At the DFT-PBEsol level, ordered In0.75Al0.25Sb (space group C2/m) shows a formation energy of 0.0 eV/atom. At the PET-OMat-S (machine-learned potential) level, Co4Pt (space group I4/m) shows a formation energy of 0.0 eV/atom. At the MS2 level, YAgSe2 (space group P-421m) (remark: doubtful: it includes the strain energy of another functional's geometry) shows a formation energy of -1.3 eV/atom. According to GAM, YPd3Au4 (space group Immm) (remark: doubtful: it includes the strain energy of another functional's geometry) has a formation energy of -0.4 eV/atom. According to rev-vdW-DF2, Y3Al2N5 (space group Immm) (remark: doubtful: it includes the strain energy of another functional's geometry) has a formation energy of -1.4 eV/atom. At the DFT-PBEsol level, YNb2Ru3 (space group P4/mmm) shows a formation energy of -0.3 eV/atom. In experiments on Hf2Si (I4/mcm), the formation enthalpy is -188.3 kJ/mol. According to PET-MAD-S 1.6 (machine-learned potential), Hf2Si (dihafnium silicide) (space group P-62m) has a formation energy of -0.7 eV/atom. According to r2SCAN+rVV10+SOC, ZrAuZn2 (space group F-43m) has a formation energy of -0.4 eV/atom. In the lab, La2O3 (P-3m1) shows a formation enthalpy of -447.3 kcal/mol. According to DFT (r2SCAN), hexagonal lanthanum(III) oxide (space group P-3m1) has a formation energy of -3.8 eV/atom. At the DFT (LDA) level, LuB2C (space group Pbam) (remark: doubtful: it includes the strain energy of another functional's geometry) shows a formation energy of -0.6 eV/atom. According to SevenNet-l3i5 (machine-learned potential), Y2FeCo3 (space group P63/mmc) has a formation energy of -0.2 eV/atom. According to rev-vdW-DF2, a sheet of orthorhombic GeS (space group Pnma) (1 layer) (remark: doubtful: it relaxed to a cell whose proportions differ from the given one's by over 8%) has a formation energy of -0.3 eV/atom. According to DFT (r2SCAN), Fe5Co3Pd2 (space group C2/m) has a formation energy of -0.1 eV/atom. According to hybrid DFT (HSE06), InB3P2As2 (space group Amm2) has a formation energy of 0.1 eV/atom. At the hybrid DFT (HSE06) level, Y3NiGa3Sn2 (space group P-62m) (remark: doubtful: it includes the strain energy of another functional's geometry) shows a formation energy of -0.7 eV/atom. According to DFT (r2SCAN), Ca6AuAg (space group I4/mmm) has a formation energy of -0.3 eV/atom. According to hybrid DFT (HSE06), LiBa3SrB3N6 (space group R-3m) has a formation energy of -1.1 eV/atom. According to WC, CuAl2-type Ta2Ni (space group I4/mcm) (remark: doubtful: it includes the strain energy of another functional's geometry) has a formation energy of -0.2 eV/atom. According to optPBE-vdW, Nb3Hf2VGeSi2 (space group Amm2) (remark: doubtful: it includes the strain energy of another functional's geometry) has a formation energy of -0.4 eV/atom. At the MS-B86bl level, Al2TeSe4 (space group I4/m) shows a formation energy of -0.6 eV/atom. At the vdW-DF3-opt2 level, InGa3AsPSb2 (space group I212121) (remark: doubtful: it includes the strain energy of another functional's geometry) shows a formation energy of -0.2 eV/atom. At the HSE06+D3(BJ) level, Hf3PtS8 (space group P2/m) (remark: doubtful: it includes the strain energy of another functional's geometry) shows a formation energy of -1.5 eV/atom. At the r2SCAN+SOC level, Sc3SiSe2 (space group C2/c) (remark: doubtful: it includes the strain energy of another functional's geometry) shows a formation energy of -1.6 eV/atom. At the vdW-DF-cx level, In2HfO5 (space group Cmcm) (remark: doubtful: it includes the strain energy of another functional's geometry) shows a formation energy of -2.4 eV/atom.